First-principles data

Bi2Mg8O11 (C2) by r2SCAN+U → compression modulus 94 GPa
RbPtGa4Ge2 (P4/mmm) by r2SCAN+rVV10 → ΔHf -0.3 eV atom⁻¹
Ti2InSn (I4/mmm) by r2SCAN → total magnetic moment per atom 0.0 μB/atom
ordered Ge0.05Si0.95C (P3m1) by r2SCAN+rVV10 → compression modulus 228 GPa
WNiPt (Pmmn) by r2SCAN → compression modulus 292 GPa
V2O5 (P4_2/m) by r2SCAN+D4 → compression modulus 78 GPa [experiment: V2O5 (Pmmn): bulk modulus 50 GPa]
Nb3C2As (P6_3/mmc) by r2SCAN → total magnetic moment per atom 0.0 μB/atom
Sr5In3 (I4/mcm), (001) surface by r2SCAN → ΔE_ads of undissociated N2 at the r²SCAN level -1.92 eV
Rb2GeO3 (Cmc2_1) by r2SCAN → elastic shear modulus 13 GPa, Young's modulus 35 GPa
Re2OsCu (Cmcm) by r2SCAN → average volume per atom 14 Å³ per atom
Zr30BeIn4CBi18(10-10) (P31m) by r2SCAN → surface formation energy 1.0 J/m²
HfGaGe (Cmcm) by r2SCAN → total magnetic moment per atom 0.0 μB/atom
Li3Zr6O2 (P-3m1) by r2SCAN → total magnetic moment per atom 0.0 μB/atom
Co2AlSb (I4/mmm) by r2SCAN → ΔHf 0.0 eV atom⁻¹
CoSc9Al2Ta3Nb9O48 (P1) by r2SCAN → elastic shear modulus 75 GPa, Young's modulus 199 GPa
TlCa2V3O10 (P2_1/m) by HSE06 → average volume per atom 16 Å³ per atom
OsC3O3Cl2 (P3_1), start: r²SCAN by GW (G0W0@r2SCAN) → calculated band gap Eg 6.3 eV
FeAl2Si(21-30) (P6_3/mmc), NM calculation by r2SCAN → E_vac − EF 4.5 eV
Ta3NbO4(AsO4)4 (P2_1) by r2SCAN → elastic shear modulus 36 GPa, Young's modulus 87 GPa
β-GeSe2 (P2_1/c) by r2SCAN+rVV10 → average volume per atom 29 Å³ per atom
Na2Ni2Mo3O12 (Pna2_1) by r2SCAN+U (remark: the magnetic order is undecided) → largest site-resolved magnetic moment 1.70 Bohr magnetons, magnetic polarization J 0.00 T, energy advantage of parallel spin alignment over the best alternative arrangement -1.9 meV per magnetic atom
BiNbO4 (Cmc2_1) by HSE06 → calculated band gap Eg 3.6 eV [experiment: BiNbO4 (phase not stated): band gap 2.6 eV]
Sc5Ge4(1 0 0) (Pnma) by r2SCAN → E_vac − EF 3.7 eV
rhombohedral Mn5Al8(02-21) by r2SCAN → surface formation energy 1.5 J/m²